Task: estimate the G₀W₀@r2SCAN result for SbAsTe3 (No. 12) (start: r²SCAN).
Answer: minimum direct gap from r²SCAN-based G₀W₀ 0.94 eV and lowest direct bandgap relative to the fundamental bandgap (one-shot GW from r2SCAN) 0.17 eV